{"formula": "V(110) on Zr-ended CaZrO3(010) (orthorhombic perovskite structure)", "xc": "r²SCAN+rVV10", "metal–substrate distance [Å]": 1.43}
{"formula": "Ni(001) on SnO2-ended BaSnO3(001) (cubic perovskite structure)", "xc": "r²SCAN+rVV10", "metal–substrate distance [Å]": 1.72}
{"formula": "MgTiO3(10−14) with a Nb(110) overlayer", "xc": "r²SCAN+rVV10", "metal–substrate distance [Å]": 1.43}
{"formula": "Rh(001) on Mg2SiO4(100) (olivine structure)", "xc": "r²SCAN+rVV10", "metal–substrate distance [Å]": 2.10}
{"formula": "SnO2(110) with a Ni(001) overlayer", "xc": "r²SCAN+rVV10", "metal–substrate distance [Å]": 1.50}
{"formula": "Ta(110) on NaTaO3(010) (orthorhombic perovskite structure)", "xc": "r²SCAN+rVV10", "metal–substrate distance [Å]": 1.36}
{"formula": "Ir(001) on Sr-ended SrZrO3(101) (orthorhombic perovskite structure)", "xc": "r²SCAN+rVV10", "metal–substrate distance [Å]": 2.28}
{"formula": "tetragonal zirconia-type ZrO2(001) with a NiAl(110) overlayer", "xc": "r²SCAN+rVV10", "metal–substrate distance [Å]": 2.00}